r2SCAN+rVV10 predicts that a Cl atom (bonded to S; one of 2 alike) of intact adsorbed SOCl2 on (2×2) phase of fcc-site O on Ir(111) at 1/4 ML coverage (surface concentration Γ = 0.98 nm⁻²) (remark: at best metastable, as a reacted form is lower) has a bond distance R(Cl–S) of 2.10 angstrom and a height above the topmost non-hydrogen atom of the adsorbate-free surface of 2.0 angstrom.